Computed values

compound, symmetry, case, method, remark, result
Pb2SSe, P4/mmm, "(110) surface, 12.0 Å film", DFT-PBEsol, -, ionization energy 4.4 eV
TiVW2O10, Pmm2, -, SevenNet-l3i5 (machine-learned potential), doubtful: the cell and its end members may not have kept one structure, energy of mixing from TiWO5 and VWO5 in the Pmm2 structure -3.778 meV/atom